B interstitial at the coincidence-site-lattice interface between RuAl(110) and O-terminated α-SiO2(0001) (quartz), interfacial solute density of one atom per 1.26 nm², 10:6 surface cells in coincidence at 0°, SiO2 side strained by 1.1% and -1% / r²SCAN (remark: not checked against measurements; an idealized interface, with no sites tried inside the SiO2; the partner has distorted; a lower, rearranged form isn't counted; may not be fully relaxed; the host has moments that may be an artifact; the interface was relaxed in a higher electronic state) / interstitial segregation energy from bulk RuAl at the lowest-energy segregation site (negative if exothermic) -1.46 eV